Hf5MoN6 (space group P-6m2), neutral Hf-on-Mo antisite defect (Hf_Mo), supercell of 48 atoms; r2SCAN; density of states N(E) averaged over approximately EF ± 0.4 eV: 0.314 states/eV per atom
ZrMoS4 (space group P-3m1), Br dopant on a S site (Br_S) (site 4 of 4), 1-in-32 replacement; r2SCAN+rVV10; density of states N(E) averaged over approximately EF ± 0.4 eV: 0.301 states/eV per atom
anti-CdI2-type Ti2O (space group P-3m1), Ag substituting for Ti, 1 in 18; GFN1-xTB (tight binding); density of states N(E) averaged over approximately EF ± 0.4 eV: 2.551 states/eV per atom
Nb2Rh9Zn (space group P4/mmm), Ti substituting for Nb, 25% Ti; LDA; density of states N(E) averaged over approximately EF ± 0.4 eV: 0.891 states/eV per atom
Sr3MnFeO7 (space group I4mm), N dopant on an O site (N_O) (next to 1 Fe and 1 Mn), 1-in-28 replacement; PBEsol; density of states N(E) averaged over approximately EF ± 0.4 eV: 0.220 states/eV per atom; spin polarization P close to the Fermi level: 9.58 %; maximum local spin moment: 2.750 Bohr magnetons
GaAl3N2As2 (space group Cmm2); mBEEF; density of states N(E) averaged over approximately EF ± 0.4 eV: 0.133 states/eV per atom
LaScNi10 (space group Pmmm), neutral La-on-Ni antisite (site 1 of 5), 24-atom cell; r2SCAN+rVV10; density of states N(E) averaged over approximately EF ± 0.4 eV: 0.857 states/eV per atom; spin polarization P close to the Fermi level: -35.28 %; cell spin magnetic moment: 4.668 Bohr magnetons; maximum local spin moment: 0.478 Bohr magnetons
Y2Rh5As2 (space group P4/mmm); LAK; density of states N(E) averaged over approximately EF ± 0.4 eV: 0.512 states/eV per atom